First-principles data

PET-OMat-S (machine-learned potential) run on (100)-oriented Ni₂CoMoSi₅ surface (I4̄m2), 5.6 Å slab finished: surface formation energy = 1.6 J m⁻²
PBEsol run on (001)-oriented NbTaGe surface (Pnma), 12.7 Å slab finished: surface formation energy = 2.4 J m⁻²
PBEsol run on (110)-oriented Cu₂PtCo₂ surface (Immm), 6.3 Å slab finished: surface formation energy = 1.9 J m⁻²
HSE06 run on (100)-oriented MoTiSi₄ surface (C2/m), 13.5 Å slab (remark: doubtful: it includes the strain energy of another functional's geometry) finished: surface formation energy = 1.4 J m⁻²